First-principles data

Formula & Symmetry & Case & Theory & Remark & Result & lab value \\
\hline
Al$_{5}$Co$_{2}$Ru$_{3}$ & P2/m & - & PBEsol & - & average DOS within approximately ±0.2 eV of the Fermi level 0.678 states/eV per atom & - \\
scheelite-type INaO$_{4}$ & I4$_{1}$/a & -1% (001) biaxial strain & LDA & - & calculated minimum direct band gap 1.235 eV & - \\
C10H24P2O4 & C2/m & - & r2SCAN+D3(BJ) & doubtful & length of lattice vector a 12.23 Å; lattice parameter c 8.057 Å & - \\
ferroelectric LiO$_{3}$Ta & - & - & PBEsol & - & ε$_{s}$ 40 & static permittivity 43 (trigonal, single crystal) \\
CSi$_{7}$Sn$_{4}$ & Pm & -1% (010) biaxial strain & r2SCAN & - & longest center-to-vertex distance in the C coordination polyhedron 1.904 Å; out-of-plane strain normal to (010) 0.746 % & - \\
Al$_{4}$As$_{5}$Ga & I$\bar{4}$m2 & ε_[110] = +1%, uniaxial & GFN1-xTB (tight binding) & - & volume per atom 22 Å^3/atom & - \\
HfLaNbO$_{6}$ & P312 & - & HSE12s & - & calculated bandgap energy 5.5 eV & - \\
BrClGa$_{2}$Te$_{2}$ & P$\bar{1}$ & ordering with P$\bar{1}$ symmetry, 100% of pairs unlike & r2SCAN+D4 & - & volume per atom 32 Å^3/atom & - \\
CoGeMn$_{2}$ & F$\bar{4}$3m & - & r2SCAN-L & doubtful & volume per atom 12 Å^3/atom & - \\
In2SnGeGa2Se6 & Amm2 & +0.75% biaxial strain in the (001) plane & HSE12s & - & average DOS within approximately ±0.4 eV of the Fermi level 0.326 states/eV per atom & - \\
Ni & Fm-3m & - & PBEsol & - & bulk modulus 232 GPa & bulk modulus 180 GPa (fcc, approximate value) \\
AlO$_{4}$W & C2/m & +2.4% (001) biaxial strain & PBEsol & doubtful & electron effective mass 2.05 m_e & - \\
As$_{3}$In$_{5}$S$_{3}$ & Pmm2 & +3.6% biaxial strain parallel to (010), zero out-of-plane strain & HSE06 & - & calculated bandgap energy 0.9 eV & - \\
AlSe$_{4}$Ta & P2/m & - & optB88-vdW & - & average DOS within approximately ±0.2 eV of the Fermi level 0.186 states/eV per atom & - \\
C$_{9}$H$_{5}$N & P$\bar{1}$ & +1.5% (001) biaxial strain & LC-ωPBE & - & calculated minimum direct band gap 9.184 eV & - \\
NbMnAl & P63/mmc & on the lattice of NbMnGa & PBEsol & - & magnetic moment per atom 0.6 μB per atom & - \\